Cd$_3$Se$_2$S (Cc), (13$\bar{3}$) slab by r²SCAN+rVV10 => surface energy 0.51 J/m²
GaBN2 (Pm) by DFT (r2SCAN) => magnetic moment 0.00 μB per atom
Mo$_2$SnO$_6$ (Cmmm) by r²SCAN+U+rVV10 => formation energy -2.03 eV per atom
IrMnMg (P4/nmm) by DFT (r2SCAN) => density 9.72 g/cm³, energy above competing phases 77 meV/atom, cohesive energy 4.37 eV/atom, states at Fermi level 0.33 per eV per atom